Calculated properties

Gd2CN2O2 (P-3m1) (+1.6% biaxial strain in the (0001) plane) was studied in DFT (PBEsol), where its strain normal to the (0001) plane equals -1.227 %.
AlTi4N3 MAX phase (ε_biax = -2.4% in the (0001) plane) was studied in DFT (PBEsol), where its strain normal to the (0001) plane equals 1.380 %.
D019 Ir3Mo (ε_biax = -1% in the (0001) plane) was studied in r2SCAN meta-GGA, where its strain normal to the (0001) plane equals 0.633 %.
Within HSE06 hybrid DFT, InAl3Sb2As2 (R3m) (-0.75% biaxial strain in the (0001) plane) is found to have a strain normal to the (0001) plane of 0.419 %.